1. In₂PSb (P3m1, #156), (112̄0) face, 8.7 Å film: r2SCAN meta-GGA electron affinity χ 3.75 eV